crystal  symmetry  case  theory  remark  result
Mg2Mn3O8  P63mc  -  r2SCAN+U  -  magnetic moment 0.69 Bohr magnetons per atom
NiTbZn  P-62m  (11-21) surface plane  the study of adsorption in HSE06+D4 (starting from r2SCAN's structures)  on one of two sides that nearly tie  E_ads of COOH (HSE06+D4) -2.43 eV; adsorption energy of COOH relative to that of HCOO at the HSE06-D4 level 1.08 eV; E_ads of HCOO (HSE06+D4) -3.51 eV
Ga2Sb2Sr  R-3m  -  r²SCAN  -  magnetic moment 0.00 Bohr magnetons per atom
As2Ge3Se6  R-3m  -  HSE06+D3  -  computed band-gap energy 0.49 eV
CdSe3Zn2  Cc  zinc-site lithium  the study of a defect (r2SCAN+rVV10, against HSE06's band edges)  -  formation energy of the dopant with the Fermi level at midgap 0.11 eV
Cu3Mg  Pmmn  (0 2 1) surface plane  r²SCAN  -  surface energy 1.35 J/m²
ErN2Nb  P63/mmc  -  r²SCAN  -  bulk modulus 257 GPa
CaZrGe2O7  C2  compare: mixture  PBEsol against the same mixture relaxed again  -  PBEsol decomposition energy ΔE_decomp (compound minus competing-phase mixture) 29 meV per atom
InN3Sc4  P63/mmc  -  r2SCAN+rVV10  -  atomic volume 14.1 Å³ per atom
As4Si2Sr3  C2/c  -  the study of doping limits (r2SCAN+rVV10, against HSE06's band edges)  -  n-type dopability limit below the conduction-band minimum (CBM) -0.62 eV; p-type pinning energy relative to the VBM -0.31 eV
C3Ir4V4  R-3m  spin polarization neglected  r²SCAN  -  atomic volume 11.3 Å³ per atom
HfTiO4  P21212  interstitial Zn  r2SCAN, against HSE06's band edges  -  deepest defect transition level, from the nearer of the VBM and CBM 0.64 eV